DFT results

zincblende gallium phosphide, tellurium dopant on a phosphorus site neighboring hydrogen in an interstitial position ($\mathrm{Te_{P}}$–$\mathrm{H_{i}}$), charge +1, spin 1/2, about Cs symmetry, nucleus: Te with 4 Ga at 2.62 to 2.66 Å and 1 H at 2.64 Å, part of the defect, 5.98 Å from the atom with the most spin
functional: DD-PBE0 on HSE06 geometries
remark: this charge is never the stable one; the isotropic part lacks core polarization
isotropic ¹²⁵Te hyperfine coupling a: 6.88 MHz
axial ¹²⁵Te hyperfine coupling b (A∥ = a + 2b): -6.25 MHz

diamond cubic silicon, substitutional tellurium dopant neighboring fluorine in an interstitial position ($\mathrm{Te_{Si}}$–$\mathrm{F_{i}}$), charge 0, spin 1/2, about C3v symmetry, nucleus: Te with 4 Si at 2.61 to 2.90 Å, part of the defect, 2.61 Å from the atom with the most spin
functional: DD-PBE0 on HSE06 geometries
remark: the cell is far too small for this state; sensitive to the k-mesh; the isotropic part lacks core polarization
isotropic ¹²⁵Te hyperfine coupling a: -1554 MHz
axial ¹²⁵Te hyperfine coupling b (A∥ = a + 2b): -34.3 MHz